{"compound": "orthorhombic Ta3MnB7", "space_group": "Cmcm", "method": "DFT-r2SCAN", "volume per atom [Å^3/atom]": 9}